First-principles data

Formula  Space group  Case  Theory  Result
ZrTi2MoN2  P2/m  C substituting for N (next to 4 Ti and 2 Zr), 1 in 8  r²SCAN  unit cell dimension a 4.876 Å; lattice constant b 3.047 Å; lattice parameter c 10.57 Å; average bond length at the dopant site (6 nearest neighbors) 2.142 Å; relative change in volume per atom 0.702 %
F$_4$HNa$_5$  C2/m  -  r²SCAN  unit cell dimension a 10.81 Å; lattice constant b 3.259 Å; lattice parameter c 7.983 Å; density ρ 2.605 g/cm3; average nearest-neighbor distance 2.288 Å; β (conventional cell) 119.5 °
2H-SnS2  P-3m1  W substituting for Sn, 1 in 9  r²SCAN+rVV10  unit cell dimension a 3.660 Å; lattice parameter c 5.906 Å; average bond length at the dopant site (6 nearest neighbors) 2.448 Å; relative change in volume per atom -1.046 %
InPdPtZr  F$\bar{4}$3m  Sn$_{\mathrm{In}}$, 1 in 8  r²SCAN  unit cell dimension a 6.595 Å; average bond length at the dopant site (8 nearest neighbors) 2.853 Å; relative change in volume per atom 0.113 %